Simulation summary

r²SCAN gives triclinic nickel(II) metavanadate a largest atomic moment of 1.58 μB, a magnetisation of 0.00 T and a lead of parallel spins over the best other order of -1 meV per magnetic atom.

HSE gives rocksalt nickel monoxide a largest atomic moment of 1.68 μB, a magnetisation of 0.00 T and a lead of parallel spins over the best other order of -107 meV per magnetic atom. When it is measured, the ordered moment is 1.8 μB (for Ni, antiferromagnetic).

r²SCAN gives L12 MnZn₃ a largest atomic moment of 3.55 μB, a magnetisation of 0.00 T, a size of the spin polarisation at Fermi level of 0.00 % and a lead of parallel spins over the best other order of -39 meV per magnetic atom. In the lab, MnZn3 (α) shows an ordered moment of 2.5 μB (for Mn, neutron diffraction).

r²SCAN+U gives kieserite-type NiSeO₄·H₂O a largest atomic moment of 1.72 μB, a magnetisation of 0.00 T and a lead of parallel spins over the best other order of -4 meV per magnetic atom.

r²SCAN gives Ga1 Pu2 [P6₃/mmc, hexagonal] a largest atomic moment of 5.43 μB, a magnetisation of 0.00 T, a size of the spin polarisation at Fermi level of 0.00 % and a lead of parallel spins over the best other order of -10 meV per magnetic atom.

r²SCAN predicts that N1 Sn2 Ti6 [P3̄m1, trigonal] (remark: the magnetic order is undecided) has a largest atomic moment of 0.23 μB, a magnetisation of 0.00 T, a size of the spin polarisation at Fermi level of 0.00 % and a lead of parallel spins over the best other order of -3 meV per magnetic atom.

r²SCAN predicts that Co3 Ni1 O6 [P2/m, monoclinic] has a largest atomic moment of 1.35 μB, a magnetisation of 0.13 T, a size of the spin polarisation at Fermi level of 100 % and a lead of parallel spins over the best other order of -13 meV per magnetic atom.

r²SCAN+U predicts that Cr1 Cu1 O6 Te1 [Pnn2, orthorhombic] has a largest atomic moment of 2.28 μB, a magnetisation of 0.13 T, a size of the spin polarisation at Fermi level of 100 % and a lead of parallel spins over the best other order of -88 meV per magnetic atom.

r²SCAN gives Mg5NiPt6 [Immm] (remark: the magnetic order is undecided) a largest atomic moment of 0.90 μB, a magnetisation of 0.00 T, a size of the spin polarisation at Fermi level of 0.00 % and a lead of parallel spins over the best other order of -3 meV per magnetic atom.

r²SCAN+U predicts that layered perovskite Sr₂VO₄ has a largest atomic moment of 0.77 μB, a magnetisation of 0.00 T and a lead of parallel spins over the best other order of -11 meV per magnetic atom.

r²SCAN+U predicts that fingerite (Cu₁₁V₆O₂₆) has a largest atomic moment of 0.71 μB, a magnetisation of 0.00 T and a lead of parallel spins over the best other order of -9 meV per magnetic atom.

r²SCAN predicts that Ir1 Na2 Sr6 [Fm3̄m, cubic] (remark: the magnetic order is undecided) has a largest atomic moment of 0.02 μB, a magnetisation of 0.01 T and a size of the spin polarisation at Fermi level of 6 %.